Computed values

## LaLuxSc1−xO3 (x = 0.25) (Pnma), disordered solid solution
HSE06 results
Ec(k ≈ (0.05, 0.04, 0.25)) − E_VBM: 5.95 eV
Ec(k) − E_VBM at zone-boundary k = (0.5, 0, 0.5): 6.25 eV

## Mo(Se1−xTex)2 (x = 0.1365) (R3m), disordered solid solution
HSE06 results
Ec(k ≈ (0.33, 0.33, 0.25)) − E_VBM: 1.50 eV

## Cu2Zn0.625Mg0.375SiS4 (Pmn2_1), disordered solid solution
HSE06 results
Ec(k ≈ (0, 0, 0.4)) − E_VBM: 3.07 eV
Ec(k ≈ (0, 0, 0.22)) − E_VBM: 3.08 eV

## Mg0.9Zn0.1SiAs2 (I-42d), random alloy
HSE06 results
Ec(k ≈ (0.07, 0, 1)) − E_VBM: 2.17 eV